alpha-Al2O3 (R-3c), Ca on Al's site next to Hf on Al's site, charge +2, spin 1, about C1 symmetry, nucleus: O with 3 Al at 1.86 to 1.93 Å and 1 Ca at 2.14 Å, 2.14 Å from the atom with the most spin by DFT-HSE06 → net p spin on the atom (in its PAW sphere) 0.340 electrons
ordered Hf0.5Zr0.5O2 (Pc, no. 7), H(i)-Y(Hf) complex, polar orthorhombic phase, Hf and Zr in alternate (001) planes, charge +1, spin 1/2, about C1 symmetry, nucleus: O with 2 Zr at 2.08 to 2.15 Å, 1 Hf at 2.17 Å and 1 Y at 3.06 Å, 2.74 Å from the atom with the most spin by DFT-HSE06 → net p spin on the atom (in its PAW sphere) 0.038 electrons
m-hafnium dioxide, W(Hf)-Sn(Hf) complex, charge -1, spin 1/2, about C1 symmetry, nucleus: O with 2 Hf at 2.01 to 2.09 Å and 1 Sn at 2.09 Å, 3.85 Å from the atom with the most spin by DFT-HSE06 (remark: this charge is never the stable one; may be spin-contaminated) → net p spin on the atom (in its PAW sphere) -0.043 electrons
beta-gallia (C2/m, no. 12), Li(Ga), charge 0, spin 1, on the Ga site with 4 O at a mean 1.84 Å, about C1 symmetry, nucleus: O with 2 Ga at 1.89 to 2.01 Å and 1 Li at 1.94 Å, 2.98 Å from the atom with the most spin by DFT-HSE06 → net p spin on the atom (in its PAW sphere) 0.675 electrons